crystal  space group  case  theory  surface energy of the most stable (201) termination [J m-2]  work function of the most stable (201) termination [eV]
Sc4As3Se  Cmmm  face: (2 0 1)  DFT (r2SCAN)  0.67  3.66